## glassy InGaZnO<sub>4</sub>, Ga atom (bonded to 5 O; to 4 O without the defect; 3.34 Å from the defect) at an O vacancy holding two H (charge 0; as two H on metals; the missing O was bonded to 1 Ga and 2 Zn; nearest metals Zn at 1.5 Å, Zn at 2.7 Å, Zn at 2.8 Å, Zn at 3.5 Å and Ga at 3.5 Å)
LAK on r²SCAN geometries results
remark: such values missed their lab check; a learned potential made the glass; the structure isn't a minimum in HSE06; includes a lasting rearrangement of the glass
gallium-71 quadrupolar coupling C_Q: -7.9 MHz